Calculated properties

Cu2NiO3 [C2/m] | r2SCAN meta-GGA | heat of formation: -0.84 eV/atom
Mg$_{2}$BaLi$_{2}$ [I4/mmm, no. 139] | DFT (PBE) | heat of formation: 0.02 eV/atom